Computed values

| Crystal | Symmetry | Case | Method | Remark | Result |
|---|---|---|---|---|---|
| TiMoRuCo₃ | No. 160 | - | MGGAC | - | electronic DOS in a window of about ±0.2 eV centered on the Fermi energy 1.512 states/eV per atom |
| C₅H₅ClIN | No. 11 | -1.5% uniaxial strain along [001] | r2SCAN+D3(BJ) | doubtful | electron band mass 2.72 m0 |
| CaMnO₂ | No. 123 | - | LDA | not the ground state | theoretical Eg 0.00 eV |
| In5N2As3 | R3m | - | PET-OMat-S (machine-learned potential) | - | formation enthalpy 0.08 eV per atom |